formula	space group	case	theory	remark	result
tetragonal germanium monophosphide	-	neutral H_{i}, P-rich limit, 32-atom supercell	HSE06	doubtful: it includes the strain energy of another functional's geometry	E_f 0.98 eV
Ag3Zn4Al4	P-1	(100) surface, 9.4 Å film	GGA-PBEsol	-	electronic DOS in a window of about ±0.2 eV centered on the Fermi energy 0.334 states/eV per atom
HgPoSe2	C2/m, no. 12	freestanding sheet, 2 layers thick	rVV10	-	computed E_g^dir 0.691 eV
Au4Cu3	I4/mmm	(100) surface, 4.4 Å film	r2SCAN+SOC	doubtful	electronic DOS in a window of about ±0.2 eV centered on the Fermi energy 0.360 states/eV per atom
Au3Zn13	Amm2	neutral N interstitial, 32-atom cell, Zn-rich	r²SCAN	doubtful	E_f 0.86 eV
Ga4Rh(001) slab	P-421c, no. 114	13.0 Å thick film	OFR2	-	computed band gap 0.00 eV
LaAu9Bi2	C2/m	Si substituting for Bi, 1 in 6	GAM	-	electronic DOS in a window of about ±0.4 eV centered on the Fermi energy 0.716 states/eV per atom
Sr2HgO2Br2	C2/m	In substituting for Hg, 1 in 4	r2SCAN+D3(BJ)-ATM	-	substitution energy E_sub 0.19 eV